{"compound": "gaseous CoHF2", "system": "name: difluorohydridocobalt", "method": "PBE0-D3(BJ)//ωB97X-D3(BJ)", "remark": "not checked against measurements; not a one-electron transition, so may not be a spectrum's first strong band", "anion vertical detachment energy [eV]": 3.74}
{"compound": "reaction Ti(CH3)2Cp2* → Ti(CH3)Cp2* + CH3* on Al-terminated Al3Ti(110)", "method": "RPBE//rev-vdW-DF2", "remark": "it probably has a faster way to split; an earlier saddle may be higher", "energy of the transition state relative to the gas-phase reactant [eV]": 0.40}
{"compound": "an isolated pair of neutral Tl and Pb atoms", "system": "lowest electronic state found, head-on collision, by centre-of-mass energy", "method": "scalar-relativistic MP2", "remark": "not checked against measurements", "distance of closest approach (at 300 eV) [Å]": 1.082}
{"compound": "TiO2:Ca,F (α-PbO2 structure, 1 Ca_Ti and 2 F_O per cell of 8 f.u.)", "system": "lowest in energy of the arrangements tried, cell shape and volume relaxed, space group P1", "method": "HSE06 on r2SCAN+rVV10 geometries", "remark": "not checked against measurements; the α-PbO2-type cell's phonons weren't tested", "theoretical band gap [eV]": 4.40}